α-SnO (#129), indium on the tin site (In_Sn) by DFT-HSE06 -> acceptor level (0/-1) above Ev 0.11 eV, acceptor level (0/-1) below Ec 0.20 eV
ThNF (R-3m), Nb on Th's site by DFT-HSE06 (remark: further charges may be stable) -> donor level (+1/0) above Ev 2.72 eV, donor level (+1/0) below Ec 0.57 eV